TaB2 (P6/mmm), Cd migration by the interstitial mechanism; DFT (r2SCAN); local magnetic moment on Cd in the transition state 0 μB; saddle-point relaxation volume 31.3 Å³; nearest cadmium-boron distance at the transition state 2.14 Å; nearest cadmium-tantalum distance at the transition state 2.56 Å